Computed values

| compound | symmetry | theory | hydrogenic donor ionization energy ED [meV] | orbit radius of a donor electron in the hydrogenic model [Å] | ε_static (point-charge screening) |
|---|---|---|---|---|---|
| kesterite Ag2ZnGeS4 | - | DFT-r2SCAN | 32.0 | 24.4 | 9.2 |
| HgInGaSnP4 | I-4 | r2SCAN+rVV10 | 4.1 | 119.5 | 14.7 |
| rhombohedral aluminum carbide | - | DFT-r2SCAN | 24.7 | 17.9 | 15.8 |
| NaHoCd2O4 | Cmmm | DFT-r2SCAN | 15.0 | 30.7 | 15.6 |
| Pb2CdS3 | C2/m | r2SCAN+rVV10 | 1.0 | 95.4 | 71.9 |
| LiCa4YMg2S8 | C2/m | DFT-r2SCAN | 40.3 | 11.7 | 15.2 |
| MgInGaS4 | P4122 | DFT-r2SCAN | 16.5 | 34.2 | 12.8 |
| AuScO2 | P63/mmc | DFT-r2SCAN | 73.3 | 7.0 | 13.4 |
| chalcopyrite cadmium silicon arsenide | - | DFT-r2SCAN | 5.6 | 93.4 | 13.8 |
| pyrite-type GeN2 | - | DFT-r2SCAN | 38.2 | 12.7 | 14.8 |
| Ba3PbSn4O12 | P4mm | DFT (LDA) | 3.2 | 66.4 | 34.7 |
| HgBe2Se3 | Cc | r2SCAN+rVV10 | 24.5 | 25.7 | 11.5 |
| ScGa3O6 | R3 | DFT-r2SCAN | 23.19 | 19.6 | 15.8 |
| ordered Hg0.625Zn0.375S | I-4m2 | DFT-r2SCAN | 4.2 | 101.2 | 17.0 |
| Zn3BN3 | P63/m | DFT-r2SCAN | 69.9 | 12.0 | 8.6 |
| Cd2Al2S5 | P-3m1 | DFT-r2SCAN | 62.2 | 10.9 | 10.7 |